Benchmark for B2 MgSc (Pm-3m)

Lattice constant a: calculated: DFT-PBEsol 3.563 Å; DFT-r2SCAN 3.598 Å; DFT-PBE 3.597 Å | lab: 3.597 Å (CsCl type, 298 K); 3.594 Å (CsCl type, in two-phase alloy with 31.7 at.% Sc)